Computed values

| Formula | System | Functional | Remark | Saddle-point energy relative to the isolated reactants [eV] | ETS − EIS, with the adsorbed state as initial state (IS) [eV] | Shift of the transition-state energy by the inhibitor, inhibited less uninhibited surface, each at its best site [eV] | Energy of the adsorbed products relative to the separated reactants [eV] | Reaction energy to the fully separated products, referenced to the separated reactants [eV] |
|---|---|---|---|---|---|---|---|---|
| amorphous SiO2 film surface with an areal OH density of 4.1/nm² | reaction O-H* + AlMe3 → O-AlMe2* + CH4 (AlMe3 = trimethylaluminium) at a full inhibitor layer of bis(dimethylamino)dimethylsilane (bound by SiMe2(NMe2)2 + H* → SiC4H12N* + C2H7N; 2.1 per nm²), less one molecule per cell,, cell footprint 1.45 nm² | ωB97M-V//r²SCAN+rVV10 | not checked against measurements; one patch of a glass that a learned potential made; the reference layer relaxed to a lower form; the slab has a lower form | -0.30 | 0.87 | 0.42 | -2.11 | -1.91 |